## the aqueous cleavage of the Sn-O bond of Sn(OH)F2-OSn(OH)3 (a cluster model of SnO2) by water, 3 further explicit waters, in pure water, hydrolysis
LC-ωPBE-D3(BJ)/SMD//B3LYP-D4 results
remark: this method missed its lab check; includes the metal's uptake of water; the metal may hold too few waters; forms with a further bridge, which can be much lower, were left out
ΔGRC relative to isolated reactants (T = 25 °C): -143.5 kJ/mol
free energy barrier to Sn–O bond breaking measured from the isolated reactants at 25 °C: -90.5 kJ/mol
relative Gibbs energy of the post-reaction complex (25 °C, separated reactants as zero): -114.1 kJ/mol

## amorphous SiO2 with 4.1 OH per nm², band of the antisymmetric Si-O stretch of OH bonded to Si (mixed with the bend of OH bonded to Si; one mode per cell) at the reacting site before the step O-H* + SiMe3Cl → O-SiMe3* + HCl, 1.5 nm² cell
rev-vdW-DF2 results
remark: such values missed their lab check in r2SCAN+rVV10; one small patch, and a learned potential made the glass
harmonic normal-mode frequency: 1006 cm⁻¹